Computed values

[PBEsol] CaPtCuSi2 in I-4m2: lowest q = 0 optical phonon frequency ν_opt (minus sign if imaginary) = 95.52 1/cm
[r2SCAN] BaAu2Sn2 in I4/mmm, +3% shear strain between [110] and [001]: lowest q = 0 optical phonon frequency ν_opt (minus sign if imaginary) = 42.36 1/cm
[PBEsol] ScRhZnAu in Pmmm: lowest q = 0 optical phonon frequency ν_opt (minus sign if imaginary) = 103.4 1/cm, λep = 0.282, average distance an electron travels between collisions at 300 K = 9.800 nm
[r2SCAN] TiZn2Si in P4/mmm: lowest q = 0 optical phonon frequency ν_opt (minus sign if imaginary) = 155.5 1/cm
[PET-OMAD-S (machine-learned potential)] Cu2CdGeTe2Se2 in C2: lowest q = 0 optical phonon frequency ν_opt (minus sign if imaginary) = 41.03 1/cm
[SevenNet-l3i5 (machine-learned potential)] TaNbAsP in Pc: lowest q = 0 optical phonon frequency ν_opt (minus sign if imaginary) = 94.52 1/cm
[PBEsol] ordered InP0.75Sb0.25 in R3m: lowest q = 0 optical phonon frequency ν_opt (minus sign if imaginary) = 30.64 1/cm
[r2SCAN] In4SbPBi2 in I-4: lowest q = 0 optical phonon frequency ν_opt (minus sign if imaginary) = 32.86 1/cm
[r2SCAN] Ba2PdCu in Amm2: lowest q = 0 optical phonon frequency ν_opt (minus sign if imaginary) = 66.24 1/cm
[MACE-MPA-0 (machine-learned potential)] Sr2K2NiO2S2 in I4/mmm, constrained to the Sr2K2NiO2Se2 lattice: lowest q = 0 optical phonon frequency ν_opt (minus sign if imaginary) = -130.2 1/cm
[BEEF-vdW] AgCuGa2Te3S in Cm, +3% biaxial strain parallel to (001): lowest q = 0 optical phonon frequency ν_opt (minus sign if imaginary) = 40.32 1/cm
[PBEsol] cubic CaZrF6 in Fm-3m: lowest q = 0 optical phonon frequency ν_opt (minus sign if imaginary) = 30.35 1/cm
[r2SCAN] Rb4AuI3 in Cmmm: lowest q = 0 optical phonon frequency ν_opt (minus sign if imaginary) = 22.67 1/cm, average high-frequency dielectric constant = 2.835, polarization-averaged long-wavelength refractive index = 1.684
[PBEsol] V2WSi6 in C222: lowest q = 0 optical phonon frequency ν_opt (minus sign if imaginary) = 157.0 1/cm
[PBEsol] MgScPt in Cmcm, -3% biaxial strain parallel to (001): lowest q = 0 optical phonon frequency ν_opt (minus sign if imaginary) = 57.49 1/cm
[LDA] Sb2Se2Te in R3m, +2.4% uniaxial strain along [1-100]: lowest q = 0 optical phonon frequency ν_opt (minus sign if imaginary) = 52.52 1/cm
[HSE06] Au2AgZn in P4/mmm, under an applied pressure of 4 GPa: lowest q = 0 optical phonon frequency ν_opt (minus sign if imaginary) = 67.66 1/cm
[PBEsol] SbSAt in P2_1/m: lowest q = 0 optical phonon frequency ν_opt (minus sign if imaginary) = 38.59 1/cm
[r2SCAN] ordered HgS0.875Se0.125 in P3m1: lowest q = 0 optical phonon frequency ν_opt (minus sign if imaginary) = 13.18 1/cm
[PBEsol] Ga3AlP2As2 in P3m1, ε_[1-100] = +2.4%, uniaxial: lowest q = 0 optical phonon frequency ν_opt (minus sign if imaginary) = 48.84 1/cm
[PBEsol] Na2SnTeO6 in R3, -1% uniaxial strain along [0001]: lowest q = 0 optical phonon frequency ν_opt (minus sign if imaginary) = 139.6 1/cm, average high-frequency dielectric constant = 3.366, polarization-averaged long-wavelength refractive index = 1.835, linear birefringence (e-ray index minus o-ray index) = -0.228
[PBEsol] LaAg3Si2 in Cmmm: lowest q = 0 optical phonon frequency ν_opt (minus sign if imaginary) = 55.11 1/cm, λep = 0.627, average distance an electron travels between collisions at 300 K = 6.227 nm
[MACE-MPA-0 (machine-learned potential)] HfSH2 in Pmn21, on the lattice of HfSeH2: lowest q = 0 optical phonon frequency ν_opt (minus sign if imaginary) = 73.90 1/cm
[PBEsol] CsLuCdBr6 in P312: lowest q = 0 optical phonon frequency ν_opt (minus sign if imaginary) = 29.58 1/cm, average high-frequency dielectric constant = 3.109, polarization-averaged long-wavelength refractive index = 1.763, linear birefringence (e-ray index minus o-ray index) = -0.144